Simulation summary

the gas-phase dissociative ionization e⁻ + NbCl5(thf) → NbCl4(thf)⁺ + Cl + 2 e⁻, thf: tetrahydrofuran by PBE0-D3(BJ)//ωB97X-D3(BJ) (remark: not checked against measurements) -> 0 K thermochemical limit for the reaction 9.96 eV
gas-phase dissociative ionization e⁻ + LaCl2(NHtBu) → LaCl2⁺ + NHtBu + 2 e⁻ by r2SCAN-D4//ωB97X-D3(BJ) (remark: not checked against measurements) -> 0 K thermochemical limit for the reaction 9.70 eV
gas-phase dissociative ionization e⁻ + SnH3(SMe) → SnH3 + SMe⁺ (rearranged) + 2 e⁻ by r2SCAN-D4//ωB97X-D3(BJ) (remark: not checked against measurements) -> 0 K thermochemical limit for the reaction 10.75 eV
gas-phase ion-pair formation e⁻ + MoO2(NMe2) → MoO2⁻ + NMe2⁺ (rearranged) + e⁻ by B2GP-PLYP-D3(BJ)//ωB97X-D3(BJ) (remark: not checked against measurements) -> 0 K thermochemical limit for the reaction 7.87 eV
the gas-phase ion-pair formation e⁻ + SiMe3(StBu) → SiMe2(StBu)⁺ + CH3⁻ + e⁻ by CCSD(T)//ωB97X-D3(BJ) (remark: not checked against measurements) -> 0 K thermochemical limit for the reaction 9.64 eV
gas-phase ion-pair formation e⁻ + HfI(NMe2)3 → HfI(NMe2)2⁻ + NMe2⁺ (rearranged) + e⁻ by PBE0-D3(BJ)//ωB97X-D3(BJ) (remark: not checked against measurements) -> 0 K thermochemical limit for the reaction 9.60 eV
gas-phase ion-pair formation e⁻ + SbCl2(OiPr) → SbCl(OiPr)⁺ + Cl⁻ + e⁻ by CCSD(T)//ωB97X-D3(BJ) (remark: not checked against measurements) -> 0 K thermochemical limit for the reaction 7.44 eV
gas-phase dissociative electron attachment e⁻ + InMe2(iBu) → InMe2⁻ + iBu by CCSD(T)//ωB97X-D3(BJ) (remark: not checked against measurements) -> 0 K thermochemical limit for the reaction 1.32 eV
gas-phase dissociative ionization e⁻ + AsH(NEt2)2 → As(NEt2)2 + H⁺ + 2 e⁻ by r2SCAN-D4//ωB97X-D3(BJ) (remark: not checked against measurements) -> 0 K thermochemical limit for the reaction 16.30 eV
the gas-phase dissociative electron attachment e⁻ + S(NHMe)(NEtMe) → S(NHMe)⁻ + NEtMe by CCSD(T)//ωB97X-D3(BJ) (remark: not checked against measurements) -> 0 K thermochemical limit for the reaction 1.01 eV
electron-impact dissociative attachment of SiF3(OAc) gas forming SiF2(OAc) and F⁻ by CCSD(T)//ωB97X-D3(BJ) (remark: not checked against measurements) -> 0 K thermochemical limit for the reaction 3.72 eV
the gas-phase dissociative ionization e⁻ + TiF4(OH2) → TiF4 + H2O⁺ + 2 e⁻ by CCSD(T)//ωB97X-D3(BJ) (remark: not checked against measurements; some of this molecule's thresholds have a large triples correction) -> 0 K thermochemical limit for the reaction 13.06 eV
gas-phase dissociative electron attachment e⁻ + Hf(NMe2)3(O2CH) → Hf(NMe2)2(O2CH) + NMe2⁻ by r2SCAN-D4//ωB97X-D3(BJ) (remark: not checked against measurements) -> 0 K thermochemical limit for the reaction 3.57 eV
gas-phase ion-pair formation e⁻ + AlCl2(iPr-amd) → AlCl2⁻ + iPr-amd⁺ (rearranged) + e⁻, iPr-amd: N,N'-diisopropylacetamidinato by PBE0-D3(BJ)//ωB97X-D3(BJ) (remark: not checked against measurements) -> 0 K thermochemical limit for the reaction 8.65 eV
gas-phase electron–TaCl5(OH2) collision process yielding the TaCl4(OH2)⁺ fragment ion, a neutral Cl atom and 2 free electrons by CCSD(T)//ωB97X-D3(BJ) (remark: not checked against measurements) -> 0 K thermochemical limit for the reaction 10.47 eV
gas-phase dissociative ionization e⁻ + Y(NH2)(NMe2)2 → Y(NMe2)2⁺ + NH2 + 2 e⁻ by CCSD(T)//ωB97X-D3(BJ) (remark: not checked against measurements) -> 0 K thermochemical limit for the reaction 9.37 eV